DFT results

With DFT (PBEsol), we obtain for tetragonal WSi2 (ε_[110] = -2.4%, uniaxial) a unit cell dimension a of 3.170 Å, a lattice constant c of 7.854 Å, a theoretical density of 10.10 g/cm³, a mean nearest-neighbour (NN) spacing of 2.566 Å, a shortest Si–neighbor distance in the first coordination shell of 2.566 Å and a longest center-to-vertex distance in the Si coordination polyhedron of 2.628 Å. Experiment gives unstrained WSi2 (C11b, I4/mmm) a density of 9.87 g/cm³. Experiment gives unstrained WSi2 (MoSi2 type, I4/mmm) a = 3.21 Å.

Calculations on C2 Ge2 Si3 Sn1 [P3m1] with DFT (PBEsol) yield a unit cell dimension a of 3.142 Å, a lattice constant c of 14.62 Å, a theoretical density of 4.945 g/cm³ and a mean nearest-neighbour (NN) spacing of 2.169 Å.

With DFT (PBEsol), we obtain for Na3As-type Na3Sb a unit cell dimension a of 5.318 Å, a lattice constant c of 9.463 Å, a theoretical density of 2.733 g/cm³ and a mean nearest-neighbour (NN) spacing of 3.109 Å. In the lab, Na3Sb (P63/mmc) shows a = 5.37 Å (hP8) and a density of 2.67 g/cm³ (hexagonal, calculated density).

With DFT (PBEsol), we obtain for Al2 As1 Sb1 [P-4m2] a unit cell dimension a of 4.190 Å, a lattice constant c of 5.926 Å, a theoretical density of 4.001 g/cm³ and a mean nearest-neighbour (NN) spacing of 2.535 Å.

With DFT (PBEsol), we obtain for G-phase Zr6Co7Al16 a unit cell dimension a of 11.94 Å, a theoretical density of 5.435 g/cm³, a mean nearest-neighbour (NN) spacing of 2.516 Å, a shortest Zr–neighbor distance in the first coordination shell of 2.807 Å and a longest center-to-vertex distance in the Zr coordination polyhedron of 3.275 Å.

Calculations on rock-salt ScBi [Fm-3m] with DFT (PBEsol) yield a unit cell dimension a of 5.941 Å, a theoretical density of 8.044 g/cm³ and a mean nearest-neighbour (NN) spacing of 2.970 Å. Experiment gives ScBi (Fm-3m) a = 5.95 Å (NaCl type).

With DFT (PBE), we obtain for Fe1 Ni3 Pt1 [I4mm] ((001) plane strained biaxially by -2%) a unit cell dimension a of 2.567 Å, a lattice constant c of 18.19 Å, a theoretical density of 11.83 g/cm³, a mean nearest-neighbour (NN) spacing of 2.521 Å, a shortest Fe–neighbor distance in the first coordination shell of 2.511 Å and a longest center-to-vertex distance in the Fe coordination polyhedron of 2.567 Å.

With DFT (PBEsol), we obtain for Ge4 Si1 Sn1 [C2] a unit cell dimension a of 8.467 Å, a b lattice parameter of 8.488 Å, a lattice constant c of 7.175 Å, a theoretical density of 5.633 g/cm³, a mean nearest-neighbour (NN) spacing of 2.471 Å and a β (conventional cell) of 90.26 °.